First-principles data

When ordered In0.5Ga0.25Al0.25N (space group Cm, No. 8) is calculated with PBEsol, the excess enthalpy over a mechanical mixture of Cm Ga3AlN4 and Cm In3AlN4 is 24.94 meV per atom.